Q: What does PBEsol give for the (110) surface of LaScAl2 [P4/mmm] (7.5 Å film)?
A: The surface energy is 1.21 J/m2.

Q: What does SevenNet-l3i5 (machine-learned potential) give for a (100) slab of Ta₂NbGa₂ [P4/mbm, tetragonal] (3.4-Å-thick slab)?
A: The surface energy is 2.36 J/m2.

Task: estimate the HSE06 result for the (100) surface of BaCoTe2O8 [C2/m] (8.4 Å film).
Answer: surface energy 0.72 J/m2

Task: estimate the PET-OMAD-S (machine-learned potential) result for a (100) slab of CaZnGa₃ [I4̄m2, tetragonal] (6.2-Å-thick slab).
Answer: surface energy 0.84 J/m2

Task: estimate the r2SCAN result for a (110) slab of L21 TmPd₂Sn (4.7-Å-thick slab) (remark: doubtful: the cell isn't fully relaxed).
Answer: surface energy 0.72 J/m2

Q: What does HSE06 give for a (100) slab of Ca₂CdAs₂ [Cmc2₁, orthorhombic] (8.6-Å-thick slab)?
A: The surface energy is 0.93 J/m2.

Task: estimate the EAM (force field) result for the (100) surface of TaCo2Ni [I-4m2] (3.6 Å film).
Answer: surface energy 2.25 J/m2

Q: What does LDA give for a (010) slab of Nb₂W₂Mo [Fmm2, orthorhombic] (6.8-Å-thick slab) (remark: doubtful: it includes the strain energy of another functional's geometry)?
A: The surface energy is 3.37 J/m2.

Task: estimate the r2SCAN result for the (110) surface of YAu3Ga2 [C2/m] (8.5 Å film).
Answer: surface energy 1.10 J/m2

Q: What does BEEF-vdW give for a (110) slab of ScPtCu [I4mm, tetragonal] (9.5-Å-thick slab) (remark: doubtful: it includes the strain energy of another functional's geometry)?
A: The surface energy is 1.17 J/m2.

Q: What does optB88-vdW give for a (100) slab of K₂PdS₂ [Immm, orthorhombic] (10.8-Å-thick slab) (remark: doubtful: it includes the strain energy of another functional's geometry)?
A: The surface energy is 1.00 J/m2.

Task: estimate the PBEsol result for a (001) slab of GeSiO₄ [P4̄2₁m, tetragonal] (16.7-Å-thick slab).
Answer: surface energy 2.60 J/m2

Q: What does r2SCAN give for a (010) slab of CoNi₅Zn₆ [Cmmm, orthorhombic] (17.4-Å-thick slab)?
A: The surface energy is 1.78 J/m2.

Task: estimate the PET-OMAD-S (machine-learned potential) result for a (001) slab of Sc₂SiSe [Cmcm, orthorhombic] (5.6-Å-thick slab).
Answer: surface energy 1.33 J/m2

Q: What does PBEsol give for the (010) surface of La2MnNiO6 [P21/c] (10.8 Å film)?
A: The surface energy is 1.32 J/m2.

Q: What does HSE06 give for a (101) slab of Mg₄IrCu [P4/mmm, tetragonal] (9.1-Å-thick slab) (remark: doubtful: it includes the strain energy of another functional's geometry)?
A: The surface energy is 1.19 J/m2.

Q: What does LDA give for a (100) slab of Ta₂Ge [Pnma, orthorhombic] (6.8-Å-thick slab) (remark: doubtful: it includes the strain energy of another functional's geometry)?
A: The surface energy is 3.26 J/m2.

Task: estimate the r2SCAN result for a (100) slab of SrGaAlSe₄ [P4/nbm, tetragonal] (7.7-Å-thick slab).
Answer: surface energy 0.25 J/m2

Task: estimate the HSE06 result for a (110) slab of Sr₃Zn₃Ga [P1̄, triclinic] (8.4-Å-thick slab) (remark: doubtful: it includes the strain energy of another functional's geometry).
Answer: surface energy 0.65 J/m2

Q: What does PBEsol give for a (100) slab of Ba₂PtPd [P2₁/m, monoclinic] (11.4-Å-thick slab)?
A: The surface energy is 0.64 J/m2.

Task: estimate the PBEsol result for a (100) slab of Rh₃BSn [P4/mbm, tetragonal] (11.4-Å-thick slab).
Answer: surface energy 1.94 J/m2

Q: What does PET-OMat-S (machine-learned potential) give for a (112̄0) slab of SrGa₅ [P6/mmm, hexagonal] (9.1-Å-thick slab)?
A: The surface energy is 0.48 J/m2.

Task: estimate the MS-PBEl result for a (112̄0) slab of SrMgZn₂Si₂ [P3̄m1, trigonal] (4.2-Å-thick slab) (remark: doubtful: it includes the strain energy of another functional's geometry).
Answer: surface energy 0.73 J/m2

Task: estimate the PET-OMat-S (machine-learned potential) result for the (100) surface of LuCo2Ge2 [I4/mmm] (3.9 Å film).
Answer: surface energy 1.44 J/m2